Calculated properties

Zr<sub>2</sub>N<sub>2</sub>Se (#194) (-1% biaxial strain in the (0001) plane) was studied in HSE06 (remark: without LO-TO splitting), where its highest zone-center phonon equals 658 cm⁻¹.